Simulation summary

When MoO2Cl2 adsorbed on a full inhibitor layer of butylphosphonic acid (bound by BuPO3H2 + OH* → PC4H10O3* + H2O; 0.7 per nm²) on methylated amorphous SiO2 as a model for SiOCH, with 2.8 Si–CH3 nm⁻² and 1.4 OH nm⁻² (10 Pa gas pressure, 1.45 nm² cell) is calculated with transition-state theory on rev-vdW-DF2//r2SCAN+rVV10 (remark: not checked against measurements; one patch of a glass that a learned potential made; the slab may have a lower form; with estimated vibrations), the log10 of the equilibrium fractional coverage by the intact molecule at 400 °C, ignoring reactions is -7.8.
When a Σ33 symmetric tilt boundary with boundary plane (225) and tilt axis [1-10] in CsCl-structured IrAl is calculated with RPBE (remark: not checked against measurements), the grain boundary energy is 1.164 J m-2.
We ran PBEsol on r2SCAN+rVV10 geometries on tetragonal (P4mm) KNbO3(001) sandwiched between short-circuited Au(001) electrodes (17 cation planes thick, ending in KO, fcc Au strained to fit the film, abrupt single-domain model) (remark: the same calculation in HSE06 missed its lab check; a band edge is near the Fermi level in r2SCAN+rVV10, so carriers may spill into the film) and found that its electron SBH at the interface on the tail side of the polarization vector is 1.47 eV, its φBn at the interface where P points from the film into the electrode is 1.14 eV, its EF − EV at the interface that the polarisation points away from is 0.07 eV and its hole SBH at the interface on the head side of the polarization vector is 0.41 eV.
We ran RPBE on rescaled rev-vdW-DF2 geometries on subsurface C interstitial in Ir(111) (most stable subsurface site within 2.15 Å of the surface, 1.7 C per nm²) (remark: the same calculation in rev-vdW-DF2 missed its lab check on pure metals) and found that its C absorption energy relative to CH4(g) − 2 H2(g) (negative if exothermic) is 3.15 eV and its relative energy (on-surface carbon taken as zero) is 1.41 eV.
We ran RPBE on a single Cu adatom on Cu(100) with In in a quarter of its top layer (remark: the same calculation in r2SCAN+rVV10 missed its lab check on metal adatoms; the adatom is metastable, as it's lower once it enters or rearranges the surface; the added element's arrangement is assumed) and found that its adsorption energy relative to the free atom (negative = bound) is -2.347 eV.
When an H atom (of a hydroxyl; nearest O at 1.002 and 1.62 Å; its O has Zn at 2.01 Å (which has 4 O), Zn at 2.02 Å (5 O), In at 2.17 Å (6 O)) at an O vacancy holding two H (charge +2; as one H on metal and a hydroxyl; the missing O was bonded to 1 In, 1 Ga and 1 Zn; nearest metals Ga at 1.8 Å, In at 2.4 Å, Zn at 2.5 Å, Zn at 3.0 Å and Ga at 3.6 Å) in InGaZnO4 in the amorphous state is calculated with r²SCAN (remark: such values missed their lab check, which had only other elements; a learned potential made the glass), the C_Q (e²qQ/h) of ²H is 0.186 MHz and the ηQ is 0.02.
We ran r2SCAN+rVV10 on a free-standing (011) film of 8 cation layers cut from polar orthorhombic (Pca21) HfO2 (polar axis c, with 5 H2O taken up on each face per 37 Å² cell) (remark: not checked against measurements; some molecules are loosely bound and turn easily; sensitive to the arrangement of H; the k-mesh can miss a band edge) and found that its electron affinity E_vac − EC (bulk EC, surface with positive bound polarization charge) is 0.00 eV and its electron affinity from the bulk CBM at the negative polar surface is 2.50 eV.
We ran harmonic transition-state theory on r2SCAN+rVV10//rev-vdW-DF2 on the reaction AlHF* → AlF* + H* on Rh(111) (remark: the same calculation in rev-vdW-DF2 missed its lab check on barriers; a bond is so stretched that an adsorbate may be little more than its pieces; the slab's lower magnetic state isn't used) and found that its log10 of the forward rate constant in s⁻¹ at 200 °C is 13.0, its log10 of the forward rate constant in s⁻¹ at 300 °C is 13.0 and its log10 of the forward rate constant in s⁻¹ at 400 °C is 13.1.
We ran LAK + defect scattering theory on scandium on a lattice site in hexagonal Ru [#194] and found that its direction-averaged residual resistivity per atomic percent in the dilute limit is 5.65 μΩ cm per at.%.
We ran GGA-PBEsol on the aluminum–vacancy complex (Al(Si)–V(Si)) in 4H-SiC (at the global minimum of its migration energy profile) (remark: a rival form or path lies close; the pair may not be bound; not checked against measurements) and found that its defect relaxation volume in charge state -1 at EF = E_VBM is -6.0 Å³ and its relaxation volume in charge state -1 with the Fermi level at the conduction band minimum is -6.2 Å³.
When F on O's site next to N on O's site in alpha-Al2O3 [R-3c] (in its lowest form at each charge) is calculated with HSE06 (remark: its two charges lie on unlike sites or axes; not checked against measurements), the transition level ε(0/1+) measured from the VBM is 2.36 eV, the pressure coefficient of ε(+1/0) − EV is 0 meV/GPa and the rate of change with pressure of EC − ET for the (+1/0) level is 52 meV/GPa.
When the gas-phase ligand-exchange reaction Rh(CH2CHCH2)3 + SiH2Cl2 → RhH(CH2CHCH2)2 + SiHCl2CH2CHCH2 is calculated with PW6B95-D3(BJ)//ωB97X-D3(BJ) (remark: not checked against measurements; part of the path wasn't followed, so the barrier may be higher), the enthalpic barrier at 298 K from infinitely separated reactants along the singlet reaction path is 70.2 kJ mol⁻¹.
When wurtzite GaN with Sc on 45.8% of the cation sites (stress-free, one quasi-random Ga26Sc22N48 cell) is calculated with HSE06, the unit-cell dimension a is 3.354 Å and the unit-cell parameter c is 5.186 Å.
When the reaction Si-O + HF → Si-F + H-O of one molecule with one Si-O bond in Si4O5N2 in the amorphous state (representative scissile bond of 1.59 Å, attacked Si center 4-fold coordinated by O, departing O 2-fold by Si with a bond angle of 128°) is calculated with r2SCAN+rVV10 (remark: a learned potential made the glass; the attacked bond doesn't fully break), the theoretical Γ–Γ gap of the periodic cell in the product configuration is 4.91 eV.
When Al substituting for Hf at the 180° domain wall on (100) in ferroelectric orthorhombic (Pca2_1) HfO2 (tetragonal order parameter of equal sign on both sides, polar layers in registry, charge q = -1, defect at (0.5, 0, 0.5) referred to the nonpolar parent cell, 51 Å² of wall per defect, wall moves by O shifting within its tetrahedral cation cage) is calculated with HSE06 on r2SCAN+rVV10 geometries (remark: not checked against measurements; depends on the cell's width), the ΔE‡ for motion of the undefected domain wall, same area of wall is 0.337 eV.
We ran HSE06-D3//r2SCAN+rVV10 on hexafluoroacetylacetone (enol) adsorbed on hydroxylated bixbyite Y2O3(111), with 3.1 bridging OH per nm² (coverage 0.52 per nm², intact) (remark: not checked against measurements; at best metastable, as a reacted form is lower in r2SCAN+rVV10) and found that its binding energy to the surface (negative if bound) is -2.64 eV.
We ran r²SCAN on the boron–fluorine complex (B(Ga)–F(i)) in hexagonal GaN (energetically preferred configuration in each charge state) (remark: not checked against measurements) and found that its minimum eigenvalue of the elastic dipole tensor P(q = -1), electron chemical potential at the VBM (positive for a defect that expands the host) is -7.5 eV, its median eigenvalue of Pij for q = -1 and EF = Ev (positive = lattice expansion) is -7.5 eV and its most positive principal value of the elastic dipole tensor for charge state -1, Fermi level pinned at the VBM (positive for an expansive defect) is 23.3 eV.
We ran HSE06 on the boron–indium complex (B(Si)–In(Si)) in diamond cubic Si (charge -1, spin 1/2, about C3v symmetry, nucleus: Si with 4 Si at 2.36 Å, 6.33 Å from the atom with the most spin, mean of 3 alike) and found that its Voronoi spin population of the atom is 0.008 electrons and its p-orbital spin population in the atom's PAW sphere is 0.004 electrons.
We ran binary-encounter-Bethe (BEB) theory on Hartree-Fock orbitals with an ωB97M-V threshold on gaseous TeH(NHMe) (name: hydrido(methylamido)tellurium) (remark: not checked against measurements) and found that its total electron-impact ionization cross section Q_ion(10 eV) is 0.480 Å², its total electron-impact ionization cross section Q_ion(12 eV) is 1.27 Å², its total electron-impact ionization cross section Q_ion(15 eV) is 2.70 Å², its total electron-impact ionization cross section Q_ion(20 eV) is 5.05 Å², its total electron-impact ionization cross section Q_ion(30 eV) is 8.16 Å² and its total electron-impact ionization cross section Q_ion(50 eV) is 10.3 Å².
We ran dielectric-dependent range-separated hybrid r2SCAN on an adatom of H on free-standing monolayer MoS2 (2H) under 4% biaxial tension (remark: a shallow level, mostly set by the cell's size; depends on the cell's size; such values missed their lab check) and found that its transition level ε(0/1+) measured from the VBM is 1.04 eV, its transition level ε(0/1+) measured down from the CBM is 0.72 eV and its (+1/0) transition level referenced to vacuum is -5.33 eV.
When Ba-substituted polar orthorhombic HfO2 with Ba on 3.12% of cation sites and 1.56% of the O sites vacant to compensate it (at zero stress, single quasirandom Hf31BaO63 supercell without domain walls, tensor axes: 1 long axis, 3 along P (P = 0 in fluorite)) is calculated with GGA-PBEsol (remark: not checked against measurements), the piezoelectric stress coefficient e33 is -1.35 C/m2, the piezoelectric stress coefficient e31 is -1.56 C/m2, the piezoelectric stress coefficient e32 is -1.56 C/m2, the piezoelectric stress coefficient e15 is -0.25 C/m2 and the piezoelectric stress coefficient e24 is 0.59 C/m2.
We ran PW6B95-D3(BJ)//ωB97X-D3(BJ) on the post-reactive complex in the gas-phase abstraction reaction of InF3 with SiH3 to give InF2 and SiH3F (spin-1/2 state) (remark: not checked against measurements) and found that its ΔH(298 K) relative to separated reactants is -244.0 kJ mol⁻¹.
We ran optB88-vdW//PBE0-D3(BJ) on the gas-phase reaction SiH3N(C(CH3)(NCH(CH3)2))(CH(CH3)2) → CH3CH(CH3)NC(CH3)NC(CH3)CH3 + SiH4 (remark: the same calculation in ωB97M-V missed its lab check on main-group barriers) and found that its Eyring activation enthalpy at 298 K (single step) is 194.8 kJ mol⁻¹.
When the etch step (*N)2(*NH)SiF + H2O(g) → (*N)2SiF(OH)···*NH2 (H2O adding across the Si-N back bond (to *NH)) on (0001) surface of β-Si3N4 terminated by OH (6.0 nm⁻²) and NH (6.0 nm⁻²) (1.50 nm² surface cell) is calculated with transition-state theory on RPBE//r2SCAN+rVV10 (remark: r2SCAN+rVV10 missed its lab check on barriers; the surface is metastable, as it has a lower form), the log10 reaction rate (s⁻¹ per free site, from gas, 1 Torr, 25 °C) is -31.0, the log10 reaction rate (s⁻¹ per free site, from gas, 1 Torr, 250 °C) is -16.9, the log10 reaction rate (s⁻¹ per free site, from gas, 1 Torr, 600 °C) is -9.3 and the log₁₀ of the surface reaction rate constant k (s⁻¹) from the adsorbed state at 25 °C is -22.4.